Calculations on Rb2MnI6 (space group Fm-3m) with AM05+U yield a largest on-site spin moment of 4.332 μ_B.
With HLE16, we obtain for a neutral In vacancy (site 2 of 2) in Sc5In2GaN8 (space group Cm) (32-atom cell) a largest on-site spin moment of 0.412 μ_B.
Calculations on zircon-type GdVO4 with PBEsol+SOC yield a largest on-site spin moment of 6.742 μ_B and a largest single-atom μ_orb (magnitude) of 0.013 μ_B.
With r2SCAN meta-GGA, we obtain for the point defect Re_Ge (site 1 of 3) in triclinic CaGe2O5 (site fraction 1/8) (remark: doubtful: two programs disagree under PBEsol) a largest on-site spin moment of 1.673 μ_B.
Calculations on layered perovskite Rb2NiF4 with AM05 yield a largest on-site spin moment of 1.498 μ_B.
With PBEsol+U, we obtain for NiTeO4 (space group P-1) a largest on-site spin moment of 1.760 μ_B.
With r2SCAN+rVV10, we obtain for rhombohedral CaMnF6 (space group R-3) a largest on-site spin moment of 2.567 μ_B.
With r2SCAN+rVV10, we obtain for a (11-20)-oriented trigonal TlNiGaF6 surface (space group P312) (film thickness 5.2 Å) a largest on-site spin moment of 1.715 μ_B.
With r2SCAN meta-GGA, we obtain for a (001)-oriented monoclinic FeNb2O6 surface (space group C2/m) (film thickness 11.9 Å) a largest on-site spin moment of 3.444 μ_B.
With HISS, we obtain for a (100)-oriented orthorhombic IrF4 surface (space group Fdd2) (film thickness 7.0 Å) a largest on-site spin moment of 1.690 μ_B.
Calculations on a (001)-oriented orthorhombic GdLuO3 surface (space group Pnma) (film thickness 11.2 Å) with HISS yield a largest on-site spin moment of 6.933 μ_B.
With r2SCAN meta-GGA, we obtain for a 2D sheet of Ca2MnI6 a largest on-site spin moment of 4.667 μ_B.
Calculations on orthorhombic MgMnTeSe (space group Pmm2) with PBEsol+U+SOC yield a largest on-site spin moment of 4.552 μ_B and a largest single-atom μ_orb (magnitude) of 0.008 μ_B.
Calculations on a (11-20)-oriented rhombohedral CsReCl6 surface (space group R-3) (film thickness 4.7 Å) with HSE06 hybrid DFT yield a largest on-site spin moment of 1.383 μ_B.
With mTASK, we obtain for the point defect Pt_Zn in B3 ZnO (site fraction 1/16) a largest on-site spin moment of 1.283 μ_B.
With HSE06 hybrid DFT, we obtain for VIr2Te6 (space group C2/m) a largest on-site spin moment of 2.333 μ_B.